First-principles data

Crystal & System & Method & Remark & Minimum non-bonding separation of adsorbate Zr from surface O [angstrom] & Largest Zr-Cl bond length change upon adsorption [angstrom] \\
\hline
ZrCl4 adsorbed on TiN(111), with a full layer of O in the places of the next N & coverage 1.08 per nm², intact & r2SCAN+rVV10 & an idealized termination; at best metastable, as a reacted form is lower in r2SCAN+rVV10 & 3.57 & -0.004 \\